First-principles data

r2SCAN+rVV10 run on Si(100)-(2×1), with one H on each dimer atom, reaction Si-H* + Zr(NEtMe)4 → Si-NEtMe* + ZrH(NEtMe)3 (ligand's swap with surface hydrogen), 1.18 nm² cell finished: length of the new Si-N bond in the product = 1.73 Å
r2SCAN+rVV10 run on α-cristobalite SiO2(101) surface with 4.9 single silanol groups/nm², reaction O-SiH3* + MeNH2 → O-SiH2(NHMe)* + H2 (co-reactant's ligand exchange; following O-H* + SiH3(NiPr2) → O-SiH3* + HNiPr2; the grafted Si is bonded to one O of the surface), 1.63 nm² supercell finished: length of the new Si-N bond in the product = 1.73 Å, length of the new H-O bond in the product = 1.01 Å